ErCo2B2 (I4/mmm), (116) surface, no spin
functional: DFT (r2SCAN)
workfunction: 3.70 eV

Fe3Ni3Pt2 (Pmmm)
functional: DFT (r2SCAN)
G-modulus: 94 GPa
Young's modulus E: 245 GPa

LaCoAs2 (P4/nmm)
functional: DFT (r2SCAN)
theoretical energy band gap: 0.00 eV

LaPt6B2 (R-3m)
functional: DFT (r2SCAN)
bulk modulus: 192 GPa